Simulation summary

BP (F-43m, cubic), Cu_i at the 30° P-core Shockley partial, Burgers vector 1/6⟨112⟩, line along ⟨110⟩, glide plane (111), core structure: glide set, with its core atoms paired along the line, one defect per 12.8 Å of line by HSE06 on r²SCAN geometries (remark: not checked against measurements) → most stable charge state (at the core, Fermi level at mid-gap) -1 e, most stable charge state (in the bulk, Fermi level at mid-gap) 1 e
amorphous In-Ga-Zn-O (In:Ga:Zn = 1:4:1), O atom (neighbours Ga at 1.84 Å (which has 4 O), Ga at 1.89 Å (4 O), Zn at 1.96 Å (4 O)), melt-quench model no. 7, without defects, 1 eV smearing, energy calibration from the experimental ZnO peak position by r²SCAN with a full core hole (remark: such values missed their lab check; a learned potential made the glass) → onset of the O K-edge absorption (where the cross-section reaches 0.25 Mb) 532.45 eV, centroid of the O K-edge absorption (over 528 to 548 eV) 538.60 eV, peak energy of the O K-edge absorption (1st of 3 peaks) 536.2 eV, peak energy of the O K-edge absorption (2nd of 3 peaks) 537.9 eV, peak energy of the O K-edge absorption (3rd of 3 peaks) 542.9 eV
cubic TiSrO3, Sr-site Re (Re_{Sr}) by r²SCAN with HSE06 band edges (remark: spin-orbit coupling matters here, and is left out; less sure for a partly filled d or f shell; the host's gap is unsure) → transition level above valence band (+2/+1) 2.86 eV, transition level below conduction band (+2/+1) 0.47 eV
a-InGaZnO4 (cooling rate 270 K/ps), Zn atom (bonded to 4 O; to 5 O without the defect; 1.87 Å from the defect) at an O vacancy (charge +2; the missing O was bonded to 1 In, 1 Ga and 1 Zn; nearest metals Zn at 1.9 Å, In at 2.2 Å, Zn at 2.5 Å, Ga at 3.1 Å and Zn at 3.4 Å) by HSE06 on r²SCAN geometries (remark: such values missed their lab check; a learned potential made the glass; includes a lasting rearrangement of the glass) → quadrupole coupling C_Q of ⁶⁷Zn 37.1 MHz
bond scission in Si3H8* to give SiH3SiH2* and SiH3* on the CoSi(100) slab terminated by Co and Si and precovered with silicon at 13.7 atoms/nm², 1.17 nm² surface supercell by optB88-vdW//rev-vdW-DF2 (remark: not checked against measurements) → reaction energy (each species adsorbed separately) -1.26 eV
ZrO2:(Al,Cl) in the polar Pca2₁ phase, 6.25% cation-site Al and 3.12% anion-site Cl, zero pressure, one Zr30Al2O62Cl2 SQS by r²SCAN+rVV10 → mean Bader charge of Al 2.58 e, mean Bader charge of Zr 2.68 e, mean Bader charge of O -1.36 e, mean Bader charge of Cl -0.77 e
SiH3(NMe2) adsorbed on Ge(111), with one Cl on each top Ge atom, molecular adsorption, coverage 0.80 nm⁻² by ωB97M-V//r²SCAN+rVV10 (remark: not checked against measurements) → adsorption energy (negative if bound) -0.35 eV
amorphous In-Ga-Zn-O (In:Ga:Zn = 2:1:1), O atom (neighbours Zn at 1.85 Å (which has 4 O), Zn at 1.97 Å (4 O), In at 2.19 Å (5 O), Zn at 2.28 Å (5 O); 2.81 Å from the defect) at an O vacancy with one H 2.2 Å away (charge -1; as H on metal; the missing O was bonded to 1 In and 2 Ga; the metals nearest to the vacant site are Ga at 1.0 Å, Ga at 1.8 Å, In at 2.7 Å, In at 3.0 Å and Zn at 3.4 Å) by r²SCAN ΔSCF (remark: not checked against measurements; a learned potential made the glass; metals trap two of the electrons, and in HSE06 such forms are almost never as stable as charge +1; without the cell's charged background, about 0.2 eV higher per unit of positive charge) → core-level O 1s binding-energy shift (relative to its element's mean in the defect-free film) -0.22 eV
4H-SiC, Si–Ti defect pair (Si_{C}–Ti_{Si}), ground-state configuration in each charge state by DD-r²SCAN (remark: not checked against measurements) → lowest principal value of the elastic dipole (positive if it expands the crystal) (charge +1, Fermi level at the valence band top) 5.3 eV, middle principal value of the elastic dipole (positive if it expands the crystal) (charge +1, Fermi level at the valence band top) 37.2 eV, highest principal value of the elastic dipole (positive if it expands the crystal) (charge +1, Fermi level at the valence band top) 37.2 eV
AlSb (F-43m, cubic), Sb primary knock-on atom (PKA), single 13.1 eV recoil event, 4 Al nearest neighbours, 144-atom supercell at 0 K, initial velocity ~3° from [111] and 68° from the vector to one of those neighbours, aimed to miss the Al atom 4.6 Å ahead by 2.3 Å by r²SCAN molecular dynamics → number of vacant Al sites left 1, number of vacant Sb sites left 0.00, number of atoms left out of place (interstitial, shifted or on another element's site) 2, number of atoms that took a like atom's site 0.00, final distance of the struck atom from its site 5.2 Å
2H-AlN, Hf–vacancy defect pair (Hf_{Al}–V_{Al}), charge -1, spin 1/2, about C1 symmetry, nucleus: Al with 4 N at 1.87 to 1.90 Å, 1.87 Å from the atom with the most spin by DD-PBE0 on HSE06 geometries (remark: the isotropic part lacks core polarization) → isotropic ²⁷Al hyperfine coupling a -29.2 MHz, axial ²⁷Al hyperfine coupling b (A∥ = a + 2b) 1.09 MHz
reactant-side complex (gas-phase silylation, MoBr4 + SiHCl3 → Mo(SiCl3)Br3 + HBr), triplet multiplicity by PW6B95-D3(BJ)//ωB97X-D3(BJ) (remark: not checked against measurements) → enthalpy at 298 K relative to the separated reactants -11.0 kJ/mol
gas-phase reaction Hf(CH3)2Cp2 + cyclo[OSiH2OSiH2OSiH2OSiH2] → Hf(OSiH2OSiH2OSiH2OSiH2(cyclo[CHCHCHCHCH]))(CH3)2Cp, second reactant: a molecular model of a siloxane ring of four Si; surface modeled: silica by PBE0-D3(BJ)//ωB97X-D3(BJ) (remark: not checked against measurements) → reaction enthalpy at 298 K 54.8 kJ/mol
Pt(CH3)2(CO)2 adsorbed on Si-terminated PtSi(011) (axes b < a < c) precovered with 2.5 H per nm², 1.58 nm² cell by optB88-vdW//rev-vdW-DF2 (remark: the same calculation in rev-vdW-DF2 missed its lab check on clean surfaces; it may split as it lands) → adsorption energy (negative if bound) -1.42 eV, change in adsorption energy from the clean surface (positive if weaker) 0.01 eV
alpha-Al2O3 (R-3c, rhombohedral), Ca–Mg defect pair (Ca_{Al}–Mg_{Al}), ground-state configuration in each charge state by HSE06 (remark: the pair may not be bound; not checked against measurements) → relaxation volume (charge -2, Fermi level at the valence band top) 17.7 Å³, relaxation volume (charge -2, Fermi level at the conduction band bottom) 1.2 Å³, slope of the formation energy with tensile biaxial strain in the (001) plane (charge -2, Fermi level at the valence band top) -701 meV/%, slope of the formation energy with tensile strain under uniaxial stress along [100] (charge -2, Fermi level at the valence band top, minimum over orientations) -259 meV/%, slope of the formation energy with tensile strain under uniaxial stress along [100] (charge -2, Fermi level at the valence band top, maximum over orientations) -234 meV/%
α-quartz SiO2(0001) with 9.7 geminal silanols per nm², one impact of a neutral 50 eV Ar atom, incident along the normal, aimed at a point 0.1 Å from the highest Si atom, on a line that passes 1.36 Å from O at the top and 1.42 Å from O 0.2 Å below the top, slab at 0 K by r²SCAN molecular dynamics (remark: one trajectory, not a mean) → greatest depth of the Ar (below the host's highest atom, negative above it) -0.07 Å, closest approach of the projectile to any H atom 2.15 Å, closest approach of the projectile to any O atom 1.73 Å, closest approach of the projectile to any Si atom 1.41 Å
Se on Si's site near the interface of pseudomorphic Si0.75Ge0.25 on Si(001), 2.0 Å into the Si from interface 1, at a site bonded to 4 Si by HSE06 (remark: one site in one model; this method missed its lab check) → transition level above valence band of Si0.75Ge0.25 (+2/+1) 0.28 eV, transition level below conduction band of Si0.75Ge0.25 (+2/+1) 0.63 eV, transition level above valence band of Si (+2/+1) 0.54 eV, transition level below conduction band of Si (+2/+1) 0.59 eV, transition level above valence band of Si0.75Ge0.25 (+1/0) 0.64 eV, transition level below conduction band of Si0.75Ge0.25 (+1/0) 0.27 eV
amorphous ternary oxide containing indium and zinc in a mole ratio of 2 to 1, O atom (bonded to 2 In and 2 Zn at 2.00 to 2.23 Å), defect-free quenched configuration #3 by r²SCAN with semicore states (remark: such values missed their lab check; a learned potential made the glass; the sign means little, as η is near 1) → quadrupole coupling C_Q of ¹⁷O -1.29 MHz
monoclinic ZrO2, F–Y defect pair (F_{O}–Y_{Zr}), charge -1, spin 1/2, on the O site with 3 Zr at a mean 2.09 Å, about C1 symmetry, nucleus: Zr with 7 O at 2.05 to 2.30 Å, 3.31 Å from the atom with the most spin by HSE06 (remark: not checked against measurements) → quadrupole coupling eQVzz/h of ⁹¹Zr -21.6 MHz, field-gradient asymmetry η 0.34
reaction Co(iPr-amd)2* → Co(CH3CH(CH3)NC(CH2)NCH(CH3)CH3)(iPr-amd)* + H* on Co/Si-terminated CoSi2(110), iPr-amd: N,N'-diisopropylacetamidinate by r²SCAN+rVV10//rev-vdW-DF2 (remark: the same calculation in rev-vdW-DF2 missed its lab check; may be bound too weakly, as this method favours another spin; the barrier may be far too high, as the path may not begin at the reactant's lowest pose) → activation barrier from the adsorbed reactant 0.20 eV, energy of the transition state relative to the gas-phase reactant -2.18 eV
reaction Mo(CH2CHCH2)Cp(CO)2* → Mo(cyclo[CCHCHCHCH])(CH2CHCH2)(CO)2* + H* on Mo(321) by rev-vdW-DF2 (remark: this method missed its lab check; an adsorbate's ring lies on the surface, and has nearly left its metal) → activation barrier from the adsorbed reactant 0.93 eV
dissociation of adsorbed HCHO into adsorbed CH2 and O on Ir(111) with 1.9 preadsorbed Cp ligands per nm², 1.61 nm² surface supercell by r²SCAN+rVV10//rev-vdW-DF2 (remark: the same calculation in rev-vdW-DF2 missed its lab check on clean surfaces' barriers; the layer has a lower arrangement that the search missed) → activation barrier from the adsorbed reactant 1.09 eV
amorphous ternary oxide containing indium and zinc in a mole ratio of 1 to 3, O atom (bonded to 1 In and 4 Zn; to 1 In and 3 Zn without the defect; 3.74 Å from the defect) at an O vacancy holding one H (charge -1; as H on metal; the missing O was bonded to 1 In and 3 Zn; nearest metals Zn at 1.9 Å, Zn at 2.1 Å, Zn at 2.1 Å, In at 2.2 Å and Zn at 3.1 Å) by r²SCAN (remark: such values missed their lab check; a learned potential made the glass; it may ionize in a larger cell; metals trap two of the electrons, and in HSE06 such forms are almost never as stable as charge +1; the sign means little, as η is near 1) → quadrupole coupling C_Q of ¹⁷O -1.44 MHz, field-gradient asymmetry η 0.94
ZB InP, In-on-P antisite defect (In_{P}), ground-state configuration in each charge state by DD-r²SCAN → relaxation volume (charge +1, Fermi level at the valence band top) 20.1 Å³, relaxation volume (charge +1, Fermi level at the conduction band bottom) 34.2 Å³, slope of the formation energy with tensile biaxial strain in the (001) plane (charge +1, Fermi level at the valence band top) -81 meV/%, slope of the formation energy with tensile strain under uniaxial stress along [110] (charge +1, Fermi level at the valence band top) -40 meV/%
HfO2 (Pca21), Mg on Hf's site next to Si on Hf's site, charge -1, spin 1/2, about C1 symmetry, nucleus: Hf with 7 O at 2.03 to 2.44 Å, 2.44 Å from the atom with the most spin by DD-PBE0 on HSE06 geometries (remark: this charge is never the stable one; the electron may be partly the host's own) → net spin on the atom (in its Voronoi cell) -0.004 electrons
amorphous Ga-Zn oxide (Ga:Zn = 1:5), O atom (bonded to 4 Zn; 2.86 Å from the defect) at interstitial H (charge +1; as a hydroxyl; nearest metals Zn at 2.5 Å, Zn at 2.5 Å, Ga at 2.7 Å, Zn at 2.9 Å and Zn at 3.3 Å) by LAK on r²SCAN geometries (remark: such values missed their lab check; a learned potential made the glass) → quadrupole coupling C_Q of ¹⁷O -1.26 MHz
isolated slab with 6 metal-atom layers built from bulk ferroelectric Pca21 HfO2 in the (100) orientation, polarization along c, 1×2 supercell of 51 Å², unpassivated, 1 Al on Hf sites and 1 F on O sites, dopants in the first subsurface cation layer by one-shot HSE06 on r²SCAN+rVV10 orbitals and geometries (remark: the same calculation in r2SCAN+rVV10 missed its lab check; includes a lasting rearrangement of the host; the doped film is only metastable with the dopants in the middle; includes a rearrangement of a face with the dopants in the middle) → segregation energy from the film's middle (negative if favorable) -0.486 eV per Al
Al substituting for Rh at the Σ3 (111)[1-10] symmetric tilt grain boundary in CsCl-type RhAl, one antisite atom per 0.61 nm² by RPBE (remark: not checked against measurements; the fracture surfaces are metastable) → Rice-Wang change in the work of separation per antisite atom (negative if embrittling) (antisite atom at its most stable site on either fracture surface) -0.85 eV
GaF3(01-12) with a single GaF3 unit added, reaction Ga* + 3 F* + PMe3(g) → GaF3(PMe3)(g) at the added Ga atom (originally bonded to 6 F), surface unit cell of 2.01 nm² by ωB97M-V//r²SCAN+rVV10 (remark: not checked against measurements) → overall reaction energy per atom removed 1.11 eV
rutile SnO2 (P42/mnm), Pd on Sn's site, net spin 0 μB at charge 0 and 1 μB at charge -1 by HSE06 (remark: such barriers missed their lab check, and real ones can be far lower) → classical capture barrier from the configuration-coordinate curves (electron capture at charge 0) 0.24 eV, classical capture barrier from the configuration-coordinate curves (hole capture at charge -1) 0.82 eV
HfO2/SiO2/Si(001), added N atom (bonded to 2 H at 1.00 to 1.01 Å and 1 Si at 1.71 Å; 0.3 Å into the amorphous SiO2 from the Si/SiO2 interface at the channel's upper face) at a Si dangling bond (backed by two Si and one O) with added NH2 (charge 0; 0.2 Å into the amorphous SiO2 from the Si/SiO2 interface at the channel's upper face) in a stack by PBEsol ΔSCF on HSE06 geometries (remark: atoms' shifts narrowly missed their lab check; one small model of the interface) → core-level N 1s binding energy (from the valence band maximum of Si, calibrated to one measured line) 397.89 eV
Co (Fm-3m, cubic), interstitial S (S_{i}), ferromagnetic, lowest-energy site, S coordinated by 6 Co, referenced to H2S with H2 released by r²SCAN on rescaled RPBE geometries (remark: not checked against measurements; this functional tends to overestimate metals' moments) → solution energy (without zero-point energy) 3.21 eV, solution energy (with zero-point energy from RPBE) 3.15 eV